First-principles data

We ran binary-encounter-Bethe (BEB) theory on Hartree-Fock orbitals with an ωB97M-V threshold on gaseous SiH3(tBu) (name: (tert-butyl)silane) (remark: not checked against measurements) and found that its total electron-impact ionization cross section at 70 eV is 14.8 Å², its total electron-impact ionization cross section at 100 eV is 14.3 Å², its total electron-impact ionization cross section at 200 eV is 11.1 Å², its total electron-impact ionization cross section at 500 eV is 6.40 Å² and its total electron-impact ionization cross section at 1000 eV is 3.85 Å².
We ran DD-RSH-CAM on As_O in YAG (yttrium aluminium garnet) (space group Ia-3d) and found that its distance from the As atom to its nearest neighbour, Al (charge 0) is 2.22 Å, its displacement of the As atom from the lattice site (charge 0) is 0.42 Å, its distance from the As atom to its nearest neighbour, Al (charge -1) is 2.19 Å and its displacement of the As atom from the lattice site (charge -1) is 0.43 Å.
We ran B2GP-PLYP-D3(BJ)//ωB97X-D3(BJ) on ion-pair production in the gas phase (e + SbCl5 → SbCl4⁺ + Cl⁻ + e) (remark: not checked against measurements) and found that its thermochemical threshold energy at 0 K is 7.03 eV.
We ran CCSD(T)//PBE0-D3(BJ) on the gas-phase reaction MnI2 → MnI + I and found that its bond dissociation enthalpy at 298 K is 310.7 kJ/mol.
We ran PBEsol on Ti at the Cu/TaN coincidence phase boundary, (111) plane of Cu against the N-terminated (0001) plane of WC-type TaN (0.66 nm² of interface per solute atom, surface cell ratio 4:3, relative rotation 30°, residual TaN strain -0.6% / -0.6%) (remark: not checked against measurements; an idealized interface, with no sites tried inside the TaN; the two sides sheared, so it depends on the coverage) and found that its segregation energy from a substitutional site in bulk Cu (negative if bound) (most stable site) is -3.01 eV.
We ran B2GP-PLYP-D3(BJ)//ωB97X-D3(BJ) on dissociative ionization of gaseous SnCl2I2 into SnClI2 + Cl⁺ + 2 e⁻ by electron impact (remark: not checked against measurements) and found that its thermochemical threshold energy at 0 K is 16.25 eV.
We ran HSE06 on r2SCAN geometries on an O atom (bonded to 2 In and 2 Ga; 2.63 Å from the defect) at interstitial H (charge -1; as a hydroxyl; nearest metals In at 2.6 Å, In at 2.6 Å, In at 2.7 Å, Ga at 2.8 Å and Ga at 2.9 Å) in non-crystalline In-Ga oxide of metal composition In:Ga = 3:1 (remark: such values missed their lab check; a learned potential made the glass; it may ionize in a larger cell; metals trap two of the electrons, and in HSE06 such forms are almost never as stable as charge +1) and found that its quadrupole coupling C_Q of ¹⁷O is -2.76 MHz.
We ran rev-vdW-DF2 on Al(CH3)3Br adsorbed on Mo(111) (remark: some starts fell apart, so it may be short-lived) and found that its shortest bond from adsorbate Br to surface Mo is 2.64 Å, its shortest bond from adsorbate C to surface Mo is 2.49 Å, its shortest bond from adsorbate H to surface Mo is 2.09 Å, its Al-Br bond length within the adsorbate is 2.55 Å and its longest Al-C bond length within the adsorbate is 2.02 Å.